Simulation summary

* gallium zinc oxide (amorphous, 2 Ga per 1 Zn), Ga atom (neighbours O at 1.80, 1.82, 1.88 and 1.89 Å; nearest metal Ga at 2.98 Å; 4.26 Å from the defect) at an O vacancy (charge +1; the missing O was bonded to 3 Ga; nearest metals Ga at 1.6 Å, Ga at 1.9 Å, Ga at 2.2 Å, Zn at 3.4 Å and Ga at 3.5 Å): HSE06 on r2SCAN geometries (remark: not checked against measurements; a learned potential made the glass; this method's Ga and In couplings were 30 to 70% too small in two measured radicals; the isotropic part lacks core polarization; this form is never the stable one in HSE06) Ga-69 isotropic HFCC 19.2 MHz, smallest-magnitude principal component of the ⁶⁹Ga HFC tensor 17.4 MHz, ⁶⁹Ga hyperfine principal value (intermediate in magnitude) 17.9 MHz, principal ⁶⁹Ga hyperfine coupling constant of largest magnitude 22.1 MHz
* amorphous InGaZnO₄ with a low mass density of 5.24 g cm⁻³, Ga atom (neighbours O at 1.82, 1.83, 1.85 and 1.89 Å; nearest metal Zn at 3.13 Å; 4.71 Å from the defect) at an O vacancy (charge +1; the missing O was bonded to 2 Ga and 1 Zn; nearest metals Ga at 1.8 Å, Zn at 2.1 Å, Ga at 2.7 Å, Zn at 3.1 Å and Zn at 3.6 Å): LAK on r2SCAN geometries (remark: not checked against measurements; a learned potential made the glass; the isotropic part lacks core polarization; this form is never the stable one in HSE06) Ga-69 isotropic HFCC 56.9 MHz, smallest-magnitude principal component of the ⁶⁹Ga HFC tensor 54.0 MHz, ⁶⁹Ga hyperfine principal value (intermediate in magnitude) 54.5 MHz, principal ⁶⁹Ga hyperfine coupling constant of largest magnitude 62.0 MHz
* amorphous Ga-Zn oxide (Ga:Zn = 1:1), Ga atom (neighbours O at 1.87, 1.89 and 1.89 Å; nearest metal Zn at 3.07 Å; 1.91 Å from the defect) with the most spin in its sphere at an O vacancy holding one H (charge 0; as H on metal; the missing O was bonded to 2 Ga and 1 Zn; nearest metals Ga at 1.9 Å, Ga at 1.9 Å, Zn at 2.0 Å, Ga at 3.6 Å and Ga at 3.6 Å): LAK on r2SCAN geometries (remark: not checked against measurements; a learned potential made the glass; it may ionize in a larger cell; the isotropic part lacks core polarization; this form is never the stable one in HSE06) Ga-69 isotropic HFCC 3685 MHz, smallest-magnitude principal component of the ⁶⁹Ga HFC tensor 3612 MHz, ⁶⁹Ga hyperfine principal value (intermediate in magnitude) 3613 MHz, principal ⁶⁹Ga hyperfine coupling constant of largest magnitude 3832 MHz
* amorphous In-Ga oxide (In:Ga = 1:1), Ga atom (neighbours O at 1.85, 1.85, 1.93 and 1.96 Å; nearest metal In at 3.05 Å; 1.97 Å from the defect) at an O vacancy holding one H (charge 0; as H on metal; the missing O was bonded to 1 In and 2 Ga; nearest metals In at 1.6 Å, Ga at 2.0 Å, Ga at 2.7 Å, Ga at 3.5 Å and In at 3.7 Å): LAK on r2SCAN geometries (remark: not checked against measurements; a learned potential made the glass; the isotropic part lacks core polarization; this form is never the stable one in HSE06) Ga-69 isotropic HFCC 78.0 MHz, smallest-magnitude principal component of the ⁶⁹Ga HFC tensor 58.0 MHz, ⁶⁹Ga hyperfine principal value (intermediate in magnitude) 61.0 MHz, principal ⁶⁹Ga hyperfine coupling constant of largest magnitude 115 MHz